DFT results

According to RPBE-D3//r²SCAN+rVV10, OH adsorbed on hydroxylated monoclinic ZrO2(-111), with 2.3 terminal OH, 2.3 bridging OH and 2.3 H2O per nm² (molecular adsorption, coverage 0.75 nm⁻²) (remark: not checked against measurements) has an adsorption energy (negative if bound) of -1.17 eV.
At the RPBE//rev-vdW-DF2 level, Si2Cl6 on (110)-oriented tetragonal MoSi2 with a mixed Mo/Si terminating layer (remark: the same calculation in rev-vdW-DF2 missed its lab check) shows an adsorption energy (negative if bound) of -0.07 eV and a formation energy (against HCl(g), SiH4(g) and H2(g)) of -4.08 eV.
According to r²SCAN+rVV10, NH2 adsorbed at the bare (001) face of monoclinic WO3 (molecular adsorption, coverage 0.92 nm⁻²) (remark: not checked against measurements) has an adsorption energy (negative if bound) of -1.34 eV.
At the optB88-vdW//rev-vdW-DF2 level, Sc(Me-amd)3 adsorbed on Al/Sc-terminated Al3Sc(111) precovered with 3.4 C2H5 per nm² (2.03 nm² cell, Me-amd: N,N'-dimethylacetamidinate) (remark: the same calculation in rev-vdW-DF2 missed its lab check on clean surfaces) shows an adsorption energy (negative if bound) of -1.85 eV and a change in adsorption energy from the clean surface (positive if weaker) of 0.93 eV.
According to r²SCAN+rVV10, CH4 on the bare GaSb(110) surface (molecular adsorption, coverage 0.63 nm⁻²) (remark: this method missed its lab check) has an adsorption energy (negative if bound) of -0.18 eV.
At the rev-vdW-DF2//r²SCAN+rVV10 level, aniline adsorbed on hydroxylated α-Al2O3(0001), with 5.1 terminal OH and 5.1 bridging OH per nm² (molecular adsorption, coverage 0.73 nm⁻²) (remark: not checked against measurements; at best metastable, as a reacted form is lower in r2SCAN+rVV10; a bond of the surface opens) shows an adsorption energy (negative if bound) of -1.04 eV.
At the ωB97M-V//r²SCAN+rVV10 level, OH over fluorinated c-In2O3(111) (bixbyite, 10.1 F per nm²) (molecular adsorption, coverage 0.56 nm⁻²) (remark: not checked against measurements; one of several forms of this termination; a bond of the surface opens) shows an adsorption energy (negative if bound) of -1.14 eV.
According to RPBE//rev-vdW-DF2, AlH(CH3)2 adsorbed on aluminum-terminated RuAl(100) with a precoverage of 2.5 ethylcyclopentadienyl per nm² (lateral cell area: 1.61 nm²) (remark: the same calculation in rev-vdW-DF2 missed its lab check on clean surfaces; the layer rearranges into a higher form than its reference, and a lower one may exist; the search may have missed a lower arrangement of the layer) has an adsorption energy (negative if bound) of 0.20 eV.
According to HSE06-D3//r²SCAN+rVV10, ZnEt2 adsorbed on fluorinated anatase TiO2(001), with 4.7 terminal F per nm² (molecular adsorption, coverage 0.78 nm⁻²) (remark: not checked against measurements; the real surface's reconstruction is left out) has an adsorption energy (negative if bound) of -0.70 eV.
According to rev-vdW-DF2, HCOOH adsorbed on the (111) face of rhodium already covered with 1.3 cyclopentadienyl ligands per square nanometer (lateral cell area: 1.57 nm²) (remark: this method missed its lab check on clean surfaces) has an adsorption energy (negative if bound) of -0.68 eV.
At the HSE06-D3//r²SCAN+rVV10 level, CO2 on the unhydroxylated clean wz-ZnO(10-10) surface (molecular adsorption, coverage 0.75 nm⁻²) shows an adsorption energy (negative if bound) of -1.30 eV.
According to HSE06-D3//r²SCAN+rVV10, SF6 on non-crystalline HfO2 with 6.7 F per nm² (molecular adsorption, coverage 0.84 nm⁻²) (remark: not checked against measurements; one small patch, and a learned potential made the glass; the surface is metastable, as it has a lower form) has an adsorption energy (negative if bound) of -0.50 eV.